Simulation summary

crystal & space group & system & method & remark & lowest stable charge state [e] \\
\hline
Ge4SeS3 & P-1 & interstitial Pd, an ordered alloy & HSE & a lower state may be missing; a further charge may be stable; this method missed its lab check & 0.00 \\